Simulation summary

monoclinic zirconia, substitutional Ir on the Zr site (Ir_Zr), charge 0, spin 1/2, about C1 symmetry, nucleus: Ir with 6 O at 1.94 to 2.12 Å, part of the defect and with the most spin by PBEsol on HSE06 geometries (remark: transition-metal guests' couplings missed their lab check; much of the isotropic part may be the PAW potential's error; the PAW potential made test molecules' isotropic parts too large; the orbital term is left out, and may be large; the isotropic part lacks core polarization) => A_iso(¹⁹³Ir) -26.1 MHz